Simulation summary

| crystal | case | theory | distance between the C and I atoms of the bond being broken [angstrom] | C–I Mayer BO (bond being broken) | r(Rh–C) for the bond being formed [angstrom] | Mayer bond order (MBO) of the Rh–C bond being formed | r(Rh–I) for the bond being formed [angstrom] | Mayer bond order (MBO) of the Rh–I bond being formed |
|---|---|---|---|---|---|---|---|---|
| gas-phase RhH(CO)3 + CH3CH2I → RhH(C2H5)I(CO)3 oxidative addition transition state | singlet reaction channel | ωB97X-D3(BJ) | 2.57 | 0.60 | 2.64 | 0.32 | 2.73 | 0.57 |